Calculated properties

LAK on r²SCAN geometries run on low-density a-InGaZnO₄ model with ρ = 5.53 g·cm⁻³, O atom (bonded to 2 In and 1 Ga; 3.53 Å from the defect) at an O vacancy holding one H (charge +1; as H on metal; the missing O was bonded to 3 In and 1 Zn; nearest metals In at 1.8 Å, In at 2.5 Å, In at 2.8 Å, In at 2.9 Å and Zn at 3.0 Å) (remark: such values missed their lab check; a learned potential made the glass) finished: ¹⁷O quadrupolar coupling constant C_Q = 4.37 MHz